Simulation summary

At the PBE0-D3(BJ)//ωB97X-D3(BJ) level, the reaction SiCl3(NCO)(g) + e⁻ → SiCl3(g) + NCO⁻(g) (remark: not checked against measurements) shows a reaction threshold energy from thermochemistry at 0 K of 1.53 eV.